AlMe3 adsorbed on bare anatase TiO2(101), coverage 0.86 per nm², intact | rev-vdW-DF2//r2SCAN+rVV10 (remark: not checked against measurements; counts from the monomer, though the vapour can be largely dimers) | energy of adsorption, negative when adsorption is favorable -1.37 eV
SiH3CH2CHCH2 adsorbed on Si-terminated PtSi(011) (axes b < a < c) | RPBE//rev-vdW-DF2 (remark: the same calculation in rev-vdW-DF2 missed its lab check) | Ead (negative = bound) -0.80 eV | ΔEf (vs. CH4(g), SiH4(g), H2(g)) 2.57 eV
Mo(CO)6 adsorbed on Si-terminated tetragonal MoSi2(112) precovered with 2.4 Cl per nm², 1.65 nm² cell | RPBE//rev-vdW-DF2 (remark: the same calculation in rev-vdW-DF2 missed its lab check on clean surfaces) | Ead (negative = bound) 0.46 eV
Ge(100)-(2×1) with one OH and one H on each dimer (OH all on the same side of the row) and adsorbed SiH4, undissociated, 0.78 molecules/nm² | HSE06-D3//r2SCAN+rVV10 (remark: not checked against measurements) | energy of adsorption, negative when adsorption is favorable -0.37 eV
(CH3)2NNH2 adsorbed on the Mo (110) facet | rev-vdW-DF2 (remark: this method missed its lab check) | Ead (negative = bound) -1.78 eV | ΔEf (vs. CH4(g), NH3(g), H2(g)) 1.61 eV
iPrOH adsorbed on bare α-Al2O3(0001), coverage 0.73 per nm², intact | r2SCAN+rVV10 | energy of adsorption, negative when adsorption is favorable -1.83 eV
SiMe2Cl2 adsorbed on fluorinated monoclinic HfO2(-111), with 18.3 F per nm², undissociated, 0.76 molecules/nm² | RPBE-D3//r2SCAN+rVV10 (remark: not checked against measurements; the surface is metastable, as it has a lower form) | energy of adsorption, negative when adsorption is favorable -0.37 eV
N/Si(100) adatom system (clean substrate, p(2×2) asymmetric-dimer model), adsorbate surface density 0.85 × 10¹⁸ m⁻² | HSE06-D3//r2SCAN+rVV10 (remark: the same calculation in r2SCAN+rVV10 missed its lab check) | energy of adsorption, negative when adsorption is favorable -5.12 eV | E_ads (vs. ½ N2) -0.22 eV
EtOH adsorbed on bare Si0.5Ge0.5(100), with buckled dimers (p(2×2)), undissociated, 0.82 molecules/nm² | HSE06-D3//r2SCAN+rVV10 (remark: the same calculation in r2SCAN+rVV10 missed its lab check; one random arrangement of the alloy) | energy of adsorption, negative when adsorption is favorable -1.24 eV
H2O on Cl- and NH-terminated β-Si3N4(0001) (6.0 and 6.0 per nm², respectively), undissociated, 0.67 molecules/nm² | RPA+rSE@PBEsol//r2SCAN+rVV10 (remark: not checked against measurements; at best metastable, as a reacted form is lower in r2SCAN+rVV10) | energy of adsorption, negative when adsorption is favorable -0.16 eV
HfCl4 adsorbed on the clean RuAl(110) surface, undissociated, 1.00 molecules/nm² | rev-vdW-DF2 (remark: the same calculation in r2SCAN+rVV10 missed its lab check; at best metastable, as a reacted form is lower in r2SCAN+rVV10) | energy of adsorption, negative when adsorption is favorable -2.21 eV
HfCp(NMe2)3 adsorbed on fluorinated wurtzite ZnO(10-10), with 11.9 F per nm², undissociated, 0.50 molecules/nm² | rev-vdW-DF2//r2SCAN+rVV10 (remark: not checked against measurements; the surface is metastable, as it has a lower form; a bond of the surface opens) | energy of adsorption, negative when adsorption is favorable -2.17 eV
RuO4 on a-SiO2 with 2.1 Me3SiO and 2.1 OH per nm², undissociated, 0.69 molecules/nm² | HSE06-D3//r2SCAN+rVV10 (remark: not checked against measurements; distant slab atoms move, so it may depend on the cell's size; one small patch, and a learned potential made the glass; the surface is metastable, as it has a lower form; at best metastable, as a reacted form is lower in r2SCAN+rVV10) | energy of adsorption, negative when adsorption is favorable -0.59 eV
trisilylamine adsorbed on Ru(0001), with a quarter layer of O in hcp hollows (2×2), undissociated, 0.99 molecules/nm² | r2SCAN+rVV10 (remark: not checked against measurements; at best metastable, as a reacted form is lower in r2SCAN+rVV10) | energy of adsorption, negative when adsorption is favorable -1.56 eV
Al(NMe2)3 adsorbed on a free monolayer of MoS2, undissociated, 0.72 molecules/nm² | ωB97M-V//r2SCAN+rVV10 (remark: not checked against measurements; counts from the monomer, though the vapour can be largely dimers) | energy of adsorption, negative when adsorption is favorable -0.91 eV
adsorbed Mo(CO)6 on a bare β-Ga2O3 (010) surface, undissociated, 0.73 molecules/nm² | r2SCAN+rVV10 (remark: not checked against measurements; the surface is metastable, as it has a lower form) | energy of adsorption, negative when adsorption is favorable -1.72 eV
H2S adsorbed on bare MgO(100), coverage 0.71 per nm², intact | ωB97M-V//r2SCAN+rVV10 (remark: not checked against measurements; at best metastable, as a reacted form is lower in r2SCAN+rVV10) | energy of adsorption, negative when adsorption is favorable -0.28 eV
Si(nPr)(OMe)3 adsorbed on amorphous Si2N2O with 1.7 NH2, 3.4 OH and 3.4 NH per nm², undissociated, 0.85 molecules/nm² | HSE06-D3//r2SCAN+rVV10 (remark: not checked against measurements; one small patch, and a learned potential made the glass; the surface is metastable, as it has a lower form) | energy of adsorption, negative when adsorption is favorable -0.96 eV
SiCl4 on hydroxylated m-ZrO2(-111) (2.3 terminal OH, 2.3 bridging OH, 2.3 H2O per nm²), undissociated, 0.75 molecules/nm² | r2SCAN+rVV10 (remark: not checked against measurements; at best metastable, as a reacted form is lower in r2SCAN+rVV10; a bond of the surface opens) | energy of adsorption, negative when adsorption is favorable -1.54 eV
HCl adsorbed on bare bixbyite Y2O3(111), coverage 0.52 per nm², intact | HSE06-D3//r2SCAN+rVV10 (remark: not checked against measurements; at best metastable, as a reacted form is lower in r2SCAN+rVV10) | energy of adsorption, negative when adsorption is favorable -0.44 eV
C6H6 adsorbed on Ir(111) | rev-vdW-DF2 (remark: this method missed its lab check) | Ead (negative = bound) -2.29 eV | ΔEf [CH4(g)/H2(g) reference] 4.07 eV
AlH2F adsorbed on the Al-terminated Al3Ti(110) surface | r2SCAN+rVV10//rev-vdW-DF2 (remark: the same calculation in rev-vdW-DF2 missed its lab check) | Ead (negative = bound) -2.11 eV | formation energy relative to Al(s), HF(g) and H2(g) -2.44 eV
GeCl4 adsorbed on the clean TiN(100) surface, undissociated, 0.86 molecules/nm² | rev-vdW-DF2 (remark: the same calculation in r2SCAN+rVV10 missed its lab check; partly dissociated, with a bond stretched by over 18%) | energy of adsorption, negative when adsorption is favorable -4.21 eV
SiCl2 adsorbed on Rh(211) | rev-vdW-DF2 (remark: this method missed its lab check; some starts fell apart, so it may be short-lived) | Ead (negative = bound) -3.87 eV | ΔEf (vs. HCl(g), SiH4(g), H2(g)) -4.06 eV
HNMe2 adsorbed on bare amorphous InGaZnO4, undissociated, 0.86 molecules/nm² | ωB97M-V//r2SCAN+rVV10 (remark: not checked against measurements; one small patch, and a learned potential made the glass) | energy of adsorption, negative when adsorption is favorable -1.91 eV
NO adsorbed on Si-terminated CoSi2(111) | rev-vdW-DF2 (remark: this method missed its lab check) | Ead (negative = bound) -1.74 eV | ΔEf (vs. NH3(g), H2O(g), H2(g)) 2.48 eV
HfBr4/Cu(111), clean surface, undissociated, 1.14 molecules/nm² | r2SCAN+rVV10 (remark: this method missed its lab check) | energy of adsorption, negative when adsorption is favorable -1.78 eV
SiH3I adsorbed on Si-terminated C54-TiSi2(111) precovered with 15.4 Si per nm², 1.36 nm² cell | RPBE//rev-vdW-DF2 (remark: the same calculation in rev-vdW-DF2 missed its lab check on clean surfaces; the layer is metastable) | Ead (negative = bound) 0.19 eV
Cu(acac)2 adsorbed on Al-terminated θ-CuAl2(001) precovered with 5.5 CH3 per nm², 1.83 nm² cell, acac: acetylacetonate | r2SCAN+rVV10//rev-vdW-DF2 (remark: the same calculation in rev-vdW-DF2 missed its lab check on clean surfaces; a bond is so stretched that an adsorbate may be little more than its pieces; the layer rearranges into a higher form than its reference, and a lower one may exist) | Ead (negative = bound) -3.71 eV
H2O on the bare (110) surface of rutile GeO2, undissociated, 0.93 molecules/nm² | rev-vdW-DF2//r2SCAN+rVV10 (remark: depends on the slab's thickness) | energy of adsorption, negative when adsorption is favorable -1.23 eV
Al(N(CH3)2)2Cl/Al3Ta(110) (Al-terminated) | rev-vdW-DF2 (remark: this method missed its lab check) | Ead (negative = bound) -3.11 eV | ΔE_form, energy zero set by solid Al and CH4, NH3, HCl and H2 gases -0.93 eV
BuOH adsorbed on bare Cu2O(111), undissociated, 0.81 molecules/nm² | rev-vdW-DF2//r2SCAN+rVV10 | energy of adsorption, negative when adsorption is favorable -1.29 eV